First-principles data

| Crystal | Symmetry | Theory | Formation energy [eV/atom] |
|---|---|---|---|
| Nd3InB24 | Im-3m | r2SCAN meta-GGA | -0.38 |